| crystal | space group | system | method | result |
|---|---|---|---|---|
| wurtzite MgTe | P63mc | -3% uniaxial strain along [11-20] | DFT-PBEsol | elastic strain energy 3.162 meV/atom; longitudinal stress in uniaxial tension (+) or compression (−) -1.026 GPa |
| Y$_{6}$Ge$_{3}$Se$_{2}$S | C2/m | - | SevenNet-l3i5 (machine-learned potential) | volume per atom 25.0 Å3/atom |
| K$_{2}$GeSnBi$_{2}$ | P3m1 | - | HISS | calculated E$_{gap}$ 0.20 eV |
| PbGe$_{5}$ | Imm2 | - | DFT-r2SCAN | volume per atom 25.6 Å3/atom |
| CdHg$_{3}$Te$_{4}$ | R3m | at 2 GPa | DFT-PBEsol | wavenumber of the lowest-lying optical phonon at the Brillouin zone centre (negative if imaginary) 16.04 cm-1 |
| LuScCu$_{2}$O$_{2}$S$_{2}$ | P4mm | - | DFT-PBEsol | static dielectric constant ε$_{0}$ 31.6 |
| WPt$_{3}$ | Pmmm | - | DFT-r2SCAN | volume per atom 15.2 Å3/atom |
| TaIr5 | Cmmm | +1.5% biaxial strain in the (001) plane | DFT-HSE06 | electronic DOS in a window of about ±0.2 eV centered on the Fermi energy 0.395 states/eV per atom; elastic strain energy 12.70 meV/atom; average of the two in-plane principal stresses (tension taken as positive) 9.117 GPa |